Simulation summary

Q: What does r2SCAN+rVV10 give for monoclinic C4H10N12O2 (space group Cc, No. 9)?
A: The shortest H–N distance is 1.01 Å, the shortest O–N distance is 1.29 Å, the shortest C–N distance is 1.31 Å and the d_NN(N–N) is 1.32 Å.